NaVW2O8 (P2)
functional: DFT (PBEsol)
net magnetic moment: 0.17 μB/atom

orthorhombic IrTaB2 (Pnma)
functional: DFT (PBE)
density: 14.75 g/cm³
energy above competing phases: 71 meV/atom
cohesive energy: 7.49 eV/atom
states at Fermi level: 0.30 per eV per atom

orthorhombic PtSc2 (Pnma)
functional: DFT (PBE)
net magnetic moment: 0.00 μB/atom

tetragonal PdPbF4 (I4/mcm)
functional: DFT (r2SCAN)
formation energy: -2.00 eV/atom

rhombohedral TaLiN2 (R-3m)
functional: r2SCAN+rVV10
calculated least direct gap: 2.26 eV

tetragonal BiPd4 (I4/m)
functional: DFT (PBE)
shear modulus: 24.9 GPa
Young's modulus: 70 GPa

trigonal Mo2FeCsO8 (P-3)
functional: r2SCAN+U
bulk modulus: 15 GPa

hexagonal CdCsP (P63/mmc)
functional: r2SCAN+rVV10
energy above competing phases: 30 meV/atom